Calculated properties

MgZnO2 (I41/amd), -2.4% uniaxial strain along [001] by WC → total energy per atom referenced to zero strain 3.664 meV atom⁻¹, uniaxial normal stress (compression negative) -5.442 GPa
KBaBO3 (C2/m) by G0W0+BSE → electron–hole binding energy of the lowest direct excitonic state 0.965 eV, index of refraction n at a wavelength of 589 nm accounting for electron-hole attraction 1.754
monoclinic ordered Sn0.5Ge2.5N4 (Pm) by r2SCAN → crystallographic density Dx 5.418 g/cm³, mean NN distance 1.847 angstrom, lattice parameter along the a axis 8.116 angstrom, unit-cell parameter b 3.136 angstrom, c 8.201 angstrom, conventional unit cell angle β 119.3 °
Pt4Al3Sn5 (P-43m) by PBEsol → average volume per atom 20.2 A^3/atom